Simulation summary

Within first-order quasi-harmonic phonons in HSE06 (with r2SCAN's k-mesh correction), GaSiPN₄ (R3̄, rhombohedral) is found to have a HSE06 axial thermal expansivity along a at T = 300 K of 1.2 ppm/K, a HSE06 α_b at 300 K of 1.2 ppm/K, a HSE06 linear thermal expansivity parallel to c at T = 300 K of 2.0 ppm/K, a fraction of the positive expansion contribution compensated by NTE modes (mode Grüneisen parameter γ_i < 0) at 300 K, calculated with HSE06 of 9 %, a maximum linear thermal expansion coefficient over all directions at 300 K (HSE06) of 2.0 ppm/K and a minimum linear thermal expansion coefficient over all directions at 300 K (HSE06) of 1.2 ppm/K.